Calculated properties

AuCaIn (100) [Pnma, No. 62], film thickness 14.6 Å by HSE12 → work function 2.84 eV
Hf2Ti3CN4 [I4mm], P substituting for N (site 2 of 4), 1 in 20 by PBEsol → density of states within about 0.4 eV of the Fermi level 0.367 states/eV per atom
Au3KNa2P2 [R-3m, No. 166] by r2SCANh → computed widest gap near the Fermi level 1.009 eV, computed gap between filled and empty levels 1.009 eV
Cl2CsFHg (010) [P21/m, No. 11], film thickness 6.7 Å by PBEsol (remark: doubtful: the cells may differ in a second way, such as a distortion that only some of them made, so their differences needn't come from the stated change) → surface energy 0.12 J/m²
Mg2O6ScW [R3, No. 146], strontium at the magnesium position (site 2 of 2), 1 out of 8 by HSE06 (remark: doubtful: it includes the strain energy of another functional's geometry) → substitution energy 0.23 eV
Ti2CrCo [Fm-3m] by BEEF-vdW → density of states within about 0.4 eV of the Fermi level 1.064 states/eV per atom, spin polarisation near the Fermi level -28.77 %, largest spin moment on one atom 0.558 μB
Ti12Al4C7P [Pm], close pair by r²SCAN → shortest distance between the two P atoms 3.109 Å
ordered InP0.5Sb0.5, film with its surfaces parallel to the (110) planes, ≈9 Å thick, P → As substitution at the outermost P sites by r²SCAN → electron affinity 3.73 eV
Ba4Cd4PdRh7 [Cm, No. 8] by HSE06 → density of states within about 0.4 eV of the Fermi level 0.460 states/eV per atom
GePd4Pt2Si2 [P1, No. 1], nickel at the platinum position (3-fold site), 1 out of 6 by PBEsol → density of states within about 0.4 eV of the Fermi level 0.228 states/eV per atom
Fe3MnNi2 (110) [P4mm, No. 99], film thickness 8.0 Å by r²SCAN → density of states within about 0.2 eV of the Fermi level 0.532 states/eV per atom, spin polarisation near the Fermi level -48.62 %, largest spin moment on one atom 4.096 μB
Co2SiTi (110) [Fm-3m, No. 225], film thickness 6.0 Å by vdW-DF2 → work function 4.63 eV
ordered Sc0.75Ga0.25N [P-43m, No. 215] by LDA (VWN) (remark: doubtful: it includes the strain energy of another functional's geometry) → energy of mixing from ScN and GaN in the F-43m structure 69.83 meV/atom
BrF2KPb [Cmcm, No. 63] by HSE06 → lattice constant a 6.061 Å, lattice constant b 13.27 Å, lattice constant c 5.816 Å, density 5.171 g/cm³, mean distance to the nearest neighbour 2.632 Å, shortest distance between two atoms 2.360 Å
hafnium triselenide, neutral vacant selenium site (4-fold site) in a sheet, 32-site supercell by HSE06 → computed widest gap near the Fermi level 0.628 eV, computed gap between filled and empty levels 0.000 eV
Ruddlesden–Popper potassium tetrafluoronickelate (001), film thickness 13.0 Å by PBEsol+DMFT (remark: not the ground state) → largest lasting moment of a d shell in the paramagnet 1.930 μB, largest instantaneous moment of a d shell 1.948 μB
CsCoC4O4 [I-4], neutral C vacancy, 40-atom cell, from the pure elements by r²SCAN → defect formation energy 1.70 eV
Bi2La3S (11-20) [P-3m1, No. 164], film thickness 8.9 Å by LDA (remark: doubtful: it includes the strain energy of another functional's geometry) → surface energy 0.98 J/m²
Ni2PtTi2 (100) [P4/mbm, No. 127], film thickness 10.1 Å by HSE06 (remark: doubtful: it includes the strain energy of another functional's geometry) → surface energy 2.45 J/m²
BiO12Sc6 (10-11) [R-3, No. 148], film thickness 11.9 Å by MACE-MPA-0 (machine-learned potential) → surface energy 0.99 J/m²
AgCl4Cs2Li [P4mm, No. 99] by r²SCAN → volume 30.2 Å³ per atom
Ag4O4STe [P213, No. 198] by LDA → computed widest gap near the Fermi level 0.875 eV, computed gap between filled and empty levels 0.875 eV
Ga5Mn2 (100) [P4/mbm, No. 127], film thickness 8.7 Å by HSE06 → work function 4.06 eV
BaIn4Zn (110) [Cmcm, No. 63], film thickness 13.5 Å by LDA → work function 2.96 eV